First-principles data

* interstitial H in amorphous In2O3, 180-atom sample no. 4: r²SCAN + transition-state theory (remark: a learned potential made the glass; the activation energy is too high, to judge by measurements) log10 of the diffusion pre-exponential factor D0 in cm²/s, charge state +1, 100 to 400 °C -1.0
* an O vacancy in amorphous In-Ga-Zn oxide (In:Ga:Zn = 4:2:3), 168-atom sample no. 1: DD-PBE0 + transition-state theory with r²SCAN prefactors (remark: a learned potential made the glass; not checked against measurements) log10 of the diffusion pre-exponential factor D0 in cm²/s, charge state +2, 100 to 400 °C 0.1
* interstitial H in amorphous In-Ga-Zn-O with an In:Ga:Zn atomic ratio of 3:2:1, 174-atom sample no. 5: DD-PBE0 + transition-state theory with r²SCAN prefactors (remark: a learned potential made the glass; the activation energy is too high, to judge by measurements) log10 of the diffusion pre-exponential factor D0 in cm²/s, charge state +1, 100 to 400 °C -2.4
* interstitial H in amorphous In-Ga-Zn-O with an In:Ga:Zn atomic ratio of 1:3:6, 154-atom sample no. 3: r²SCAN + transition-state theory (remark: a learned potential made the glass; the activation energy is too high, to judge by measurements) log10 of the diffusion pre-exponential factor D0 in cm²/s, charge state +1, 100 to 400 °C -1.9